rev-vdW-DF2 run on SiH₂Cl₂ adsorbate on Si-terminated NiSi₂(111) bearing 15.6 Ni atoms nm⁻², 1.15 nm² of surface per periodic cell (remark: this method missed its lab check on clean surfaces; an adsorbed state may be short-lived; it may split as it lands; it binds differently on the clean surface) finished: ΔE_ads relative to the clean surface (positive = weaker adsorption) = -1.48 eV
optB88-vdW//rev-vdW-DF2 run on SiHCl3 adsorbed on Ni/Si-terminated NiSi(111) precovered with 1.9 acac per nm², 1.54 nm² cell, acac: acetylacetonate (remark: the same calculation in rev-vdW-DF2 missed its lab check on clean surfaces; the clean surface's cell may differ in width) finished: ΔE_ads relative to the clean surface (positive = weaker adsorption) = -0.15 eV